[sX-LDA] CsAg₃Se₂(1 0 0) surface [#12], 7.6-Å-thick slab: IP = 4.3 eV